Crystal	Symmetry	System	Method	Remark	Phonon frequency at 50% cumulative lattice thermal conductivity [THz]	MFP at the 50% point of the phonon thermal conductivity accumulation function [nm]
3C-SiC	-	C-site Se, defects of charge +2 at 1×10²⁰ cm⁻³, 300 K, single-mode relaxation time approximation, no scattering by free electrons or holes	PBEsol (partly with r2SCAN force constants) + T-matrix and Boltzmann transport	the same calculation in r2SCAN missed its lab check on dopants that give free carriers; the defect's scattering is probably a little low; may not be converged in the phonon mesh	2.2	1400
wurtzite AlN	P63mc	vacancy on Al's site, charge -3, no free-carrier scattering, 1e20 defects/cm³, 300 K, relaxation-time approximation	r2SCAN + T-matrix and Boltzmann transport	this method missed its lab check on dopants that give free carriers; the defect's scattering is probably a little low; a lower structure may have been missed; this charge state may not be the stable one	3.1	540
zinc-blende GaAs	F-43m, #216	vacant As lattice site, defects of charge +3 at 1×10²⁰ cm⁻³, 300 K, single-mode relaxation time approximation, no scattering by free electrons or holes	HSE06 (partly with r2SCAN force constants) + T-matrix and Boltzmann transport	the same calculation in r2SCAN missed its lab check on dopants that give free carriers; the defect's scattering is probably a little low; a lower structure may have been missed; this charge state may not be the stable one	1.2	170
corundum (Al2O3)	-	O-site P, defects of charge -1 at 1×10²⁰ cm⁻³, 300 K, single-mode relaxation time approximation, no scattering by free electrons or holes	PBEsol (partly with r2SCAN force constants) + T-matrix and Boltzmann transport	the same calculation in r2SCAN missed its lab check on dopants that give free carriers; the defect's scattering is probably a little low	3.8	55
rutile GeO2	P42/mnm	C on O's site, neutral, 1e20 defects/cm³, 300 K, relaxation-time approximation	r2SCAN + T-matrix and Boltzmann transport	this method missed its lab check; the change in the bonds probably reaches beyond the atoms calculated	3.9	68
rock-salt MgO	-	O-site P, charge 0, 1 unpaired e⁻, defect conc. 1E20/cm³, temp. 300 K, BTE-RTA	HSE06 (partly with r2SCAN force constants) + T-matrix and Boltzmann transport	the same calculation in r2SCAN missed its lab check; leaves out scattering by the defect's spin or reorientation; the change in the bonds probably reaches beyond the atoms calculated	5.5	28
zinc-blende Ge0.5Si0.5	-	H at an interstitial site, ordered structure, -1 charge state, defect concentration 1×10²⁰ cm⁻³, 300 K, RTA, electron-phonon scattering neglected	r2SCAN + T-matrix and Boltzmann transport	this method missed its lab check on dopants that give free carriers; the real, disordered material conducts heat much less well	1.8	880
c-BN	-	B-site C, defects of charge +1 at 1×10²⁰ cm⁻³, 300 K, single-mode relaxation time approximation, no scattering by free electrons or holes	r2SCAN + T-matrix and Boltzmann transport	this method missed its lab check on dopants that give free carriers; the defect's scattering is probably a little low	10	290
C	Fd-3m	Te on C's site, charge +2, no free-carrier scattering, 1e20 defects/cm³, 300 K, relaxation-time approximation	HSE06 (partly with r2SCAN force constants) + T-matrix and Boltzmann transport	the same calculation in r2SCAN missed its lab check on dopants that give free carriers; from a small supercell, whose images affect the defect strongly	13	120
zinc-blende GaP	-	P-site S, defects of charge +1 at 1×10²⁰ cm⁻³, 300 K, single-mode relaxation time approximation, no scattering by free electrons or holes	r2SCAN + T-matrix and Boltzmann transport	this method missed its lab check on dopants that give free carriers; the defect's scattering is probably a little low	1.9	770
rhombohedral ZnInGaO4	R3m, #160	In-site As, RTA, T = 300 K, defect concentration 1×10²⁰ cm⁻³, charge state 0, ordered model	PBEsol (partly with r2SCAN force constants) + T-matrix and Boltzmann transport	the same calculation in r2SCAN missed its lab check; the real, disordered material conducts heat much less well	1.3	230